According to one-shot HSE06 on r2SCAN+rVV10 orbitals and geometries, a substrate-free ZrO2 film with a thickness of 6 cation layers, cut parallel to the (100) plane of the polar Pca21 crystal (top and bottom surfaces each losing 2 O per 26 Å² cell and gaining 2 F per O lost, polar direction c) (remark: not checked against measurements) has a surface energy (mean of both faces, relative to the crystal and free HF and H2O at 0 K) of -1.1 J/m2, a formation energy relative to bulk monoclinic P21/c and gas-phase HF and H2O at 0 K of -231.9 meV per cation, a bulk energy of the parent phase with respect to monoclinic P21/c bulk of 62.4 meV per cation, a ΔE_rxn per O exchanged for 2 F (clean-slab reference, HF consumed, H2O formed, negative if favored) of -1.985 eV and a ΔIP vs. bare film (bulk VBM reference, mean of both surfaces) of 1.59 eV.

At the RPBE level, S substituting for Al at the metastable form of the coincidence interface of Al3Sc(111) with N-terminated wurtzite AlN(000-1) (1 solute per 1.16 nm², 4:13 surface unit cell match, twist angle 13.9°, AlN strain 3.2% and 3.2%) (remark: the same calculation in r2SCAN missed its lab check; an idealized interface, with no sites tried inside the AlN; the clean interface may be only metastable; the fracture surfaces are metastable; the conductor would break within itself first) shows a free-surface minus interface segregation energy per solute atom (Rice-Wang, negative = embrittling), with the solute on the Al3Sc fracture surface of -1.25 eV.

According to HSE06-D3//r2SCAN+rVV10, AlCl3 adsorbed on GaN(0001) with OH on 3/4 of the top Ga atoms and H2O on the remaining 1/4 (non-dissociative adsorption, θ = 0.95 nm⁻²) (remark: not checked against measurements; the slab has an unscreened polarization field; counts from the monomer, though the vapour can be largely dimers; the surface is metastable, as it has a lower form; a bond of the surface opens) has an adsorbate binding energy E_b (more negative = stronger binding) of -3.05 eV.

At the r2SCAN+rVV10 level, TiCl4 on clean InP(110) (non-dissociative adsorption, θ = 0.68 nm⁻²) shows a min. d(Cl–In), adsorbate Cl to surface In of 2.67 Å, a min. d(Ti–P), adsorbate Ti to surface P of 2.40 Å and a maximum adsorption-induced Ti–Cl bond length change of 0.234 Å.

According to a mean-field microkinetic model on rev-vdW-DF2 (worse than guessing on published processes), thermal ALD of iridium on the Ir(111) surface by exposure to dicarbonyl(ethylcyclopentadienyl)iridium(I), NH3 and H2 in that order (doses: 10 Pa for 2 s then 100 Pa for 10 s then 100 Pa for 10 s, with 5 s purges) (remark: this model missed its lab check; the precursor already loosens a ligand as it lands; the model has no sink for the precursor's carbon, so any that stays limits growth; rests on which adsorbates are assumed to crowd each other; the precursor may go on decomposing, so the real window may end far lower; the film may be impure; near this end, growth that counts as self-limited may still rise with the dose) has a minimum temperature of the ALD window, scanned from 50 to 400 °C of 400 °C.

According to HSE06 (relaxed in HSE06), V_O in amorphous In-Ga-Zn-O (In:Ga:Zn = 2:3:1 at. ratio) (averaged over sites) (remark: a learned potential made the glass; probably too shallow; leaves out levels buried in the valence band, so may be too shallow; some of its traps are shallow in r2SCAN, and may ionise in a larger cell) has a filled Kohn-Sham defect level relative to the conduction band minimum, charge 0 of -1.62 eV.

According to ωB97M(2)//PBE0-D3(BJ), the gas-phase reaction Te(tBu)2 + H2O → Te(tBu)(OH) + isobutane (remark: not checked against measurements; the barrier from the reactants' complex may be much higher) has a one-step enthalpic barrier at 298 K, measured from the isolated reactants of 241.3 kJ mol⁻¹.

At the LAK level, orthorhombic LaZn2 (space group Imma, no. 74) (after r2SCAN structural relaxation, unit cell with a < c < b) shows an average Fermi velocity of 4.01 ×10⁵ m/s.

According to r2SCAN+rVV10, the reaction Si-O + H2O → Si-OH + H-O of one molecule with one Si-O bond in SiO2 in the amorphous state (3-bond average, typical sites) (remark: this method missed its lab check on reaction energies; a learned potential made the glass) has an E(product) − E(empty glass) − E(free molecule) of 0.45 eV.

At the harmonic transition-state theory on RPBE//rev-vdW-DF2 level, the reaction SiBrCl3* → SiBrCl2* + Cl* on Si-terminated tetragonal WSi2(112) (remark: a lower path, on which other bonds change too, may exist; the reactant is unbound in this method, so this means little) shows a decadic logarithm of the forward rate coefficient in s⁻¹ at 200 °C of 4.6, a decadic logarithm of the forward rate coefficient in s⁻¹ at 300 °C of 6.2 and a decadic logarithm of the forward rate coefficient in s⁻¹ at 400 °C of 7.3.

At the r2SCAN level, Al self-interstitial diffusion along the Σ5(210)[001] symmetric tilt grain boundary of CsCl-type NiAl (remark: not checked against measurements; the defect's lowest form includes an antisite, and might come apart) shows a defect segregation energy, E_seg, from the NiAl bulk to the boundary (negative for attraction) of -3.92 eV.

According to PBE0-D3(BJ)//ωB97X-D3(BJ), the gas-phase dissociation Ti(iPr)Cl3 → TiCl3 + iPr (remark: not checked against measurements) has a bond dissociation energy (BDE) at 0 K of 1.92 eV.

At the RPBE level, a vacancy (V_{Nb}) in Nb (at the energy minimum of the migration path) (remark: the same calculation in PBEsol missed its lab check) shows a triply degenerate eigenvalue of the elastic dipole tensor (> 0 for dilatation of the crystal) of -7.9 eV.

At the r2SCAN level, interstitial hydrogen in amorphous indium gallium zinc oxide (In:Ga:Zn = 1:2:1) (averaged over sites) (remark: a learned potential made the glass; probably too shallow; leaves out levels buried in the valence band, so may be too shallow) shows a filled Kohn-Sham level of H relative to the conduction band minimum, charge -1 of -1.35 eV.

At the r2SCAN on r2SCAN+rVV10 geometries level, the reaction Ga-O + HF → Ga-F + H-O of one molecule with one Ga-O bond in InGaZnO4 in the amorphous state (at one 1.92 Å bond picked as typical, with the attacked Ga bonded to 5 O, and the leaving O to 1 Ga, 2 Zn and 1 In at angles of 102°, 105° and 109° to the bond) (remark: the same calculation in r2SCAN+rVV10 missed its lab check on reaction energies; a learned potential made the glass; other bonds change too; the search is unsure in glasses with a metal; the molecule falls apart with no barrier; the attacked bond doesn't fully break; includes a lasting rearrangement of the glass) shows an E(product) − E(empty glass) − E(free molecule) of -0.59 eV.

At the r2SCAN+rVV10 level, the reaction [C4H11N]* + MoCl5 → [C4H11N]·MoCl5 at a full inhibitor layer of butylamine (bound by BuNH2 → C4H11N*; 1.7 per nm²) on amorphous Si3N4 surface with 4.3 NH2 nm⁻² and 4.3 NH nm⁻² (lateral cell area: 1.16 nm²) (remark: an unconfirmed saddle; one patch of a glass that a learned potential made; the slab has a lower form) shows a reacting Mo-N distance at the transition state of 4.09 Å and a reacting N-Si distance at the transition state of 3.11 Å.

At the r2SCAN+rVV10 level, tetrakis(ethylmethylamido)hafnium adsorbed on bare (111) face of copper (lateral cell area: 1.48 nm²) shows a non-dissociative adsorption energy (negative if bound) of -1.93 eV.

According to PBEsol, a 4-atom Ta cluster on bare cubic TaN(100), distorted (unreacted with the surface) (remark: the same calculation in r2SCAN+rVV10 missed its lab check; rests on an intact structure that is metastable against reacting with the surface; a soft, vacancy-free slab, unlike the real crystal) has an energy of the heaped or upright form less the flat-lying form of 2.99 eV.

At the LAK on r2SCAN geometries level, an O atom (bonded to 1 In and 3 Zn; 2.92 Å from the defect) at an O vacancy holding one H (charge +1; as H on metal; the missing O was bonded to 3 In and 1 Zn; nearest metals Zn at 2.0 Å, In at 2.1 Å, In at 2.2 Å, In at 2.7 Å and Zn at 2.8 Å) in non-crystalline In-Zn oxide of metal composition In:Zn = 1:3 (remark: such values missed their lab check; a learned potential made the glass) shows a nuclear quadrupole coupling constant C_Q of ¹⁷O of 3.05 MHz.

According to scalar-relativistic PBE0, a free pair of neutral fluorine and rubidium atoms (lowest state found, referenced to the free atoms) (remark: not checked against measurements) has an interatomic potential at 0.45 Å of 937.9 eV, an interatomic potential at 0.5 Å of 699.5 eV, an interatomic potential at 0.6 Å of 408.7 eV, an interatomic potential at 0.7 Å of 240.0 eV, an interatomic potential at 0.8 Å of 140.0 eV and an interatomic potential at 0.9 Å of 82.59 eV.

At the r2SCAN+rVV10 level, a rearranged form of bare C54-TiSi2(001), after adsorbing 11.5 Cl per nm² (lateral cell area of 1.57 nm²) (remark: a rebuilt layer, which a real surface needn't reach) shows a Bader charge state (average net charge) of newly added Cl attached to 2 Ti of -0.65 e and a mean Cl-Ti bond distance for added Cl coordinated to 2 Ti of 2.439 Å.

At the HSE06 level, the O-O pair (O_{i}–O_{i}) in bixbyite In2O3 (space group Ia-3, no. 206) (charge +1, spin 1/2, about C1 symmetry, nucleus: In with 5 O at 2.06 to 2.20 Å, 3.02 Å from the atom with the most spin) shows an e²Qq/h of ¹¹⁵In of 203 MHz, a quadrupolar asymmetry parameter η_Q of 0.46, a Voronoi spin population of the atom of 0.002 electrons, a spin-up minus spin-down s occupation in the atom's PAW sphere of -0.001 electrons, a p-projected spin magnetization within the atom's PAW sphere of -0.001 electrons and an integrated d spin density inside the atomic PAW sphere of 0.003 electrons.

According to PBE0-D3(BJ)/SMD//B3LYP-D4, the aqueous oxidation of the Si-Si bond of SiH2-SiH2 in the ring SiH2(SiH2)5 (a cluster model of amorphous silicon) by HO2⁻ (3 additional explicit water molecules, 1 M etchant, stepwise oxidation) (remark: this method missed its lab check) has a G_rel of the reactant complex (RC) at 25 °C, with the infinitely separated reactants set to zero of 35.5 kJ mol⁻¹, a G_rel of the 1st TS (forming Si–O bond, 25 °C, zero at separated reactants) of 38.2 kJ mol⁻¹, a relative Gibbs energy of the intermediate adduct (25 °C, separated reactants taken as zero) of 18.3 kJ mol⁻¹, a free energy of the second transition state (Si–O bond forming, Si–Si and O–O bonds breaking, hydrogen transfer) with respect to the isolated reactants at 25 °C of 43.6 kJ mol⁻¹ and a Gibbs free energy change from the separated reactants to the product complex at 25 °C of -458.6 kJ mol⁻¹.

At the detailed balance with unit sticking on r2SCAN+rVV10//rev-vdW-DF2 level, adsorbed SiBr3I on the Mo–Si-terminated t-MoSi2(110) surface (t = tetragonal) (remark: the same calculation in rev-vdW-DF2 missed its lab check on binding energies) shows a desorption rate constant at 200 °C, log10(k/s⁻¹) of -9.9, a desorption rate constant at 300 °C, log10(k/s⁻¹) of -5.3 and a desorption rate constant at 400 °C, log10(k/s⁻¹) of -2.1.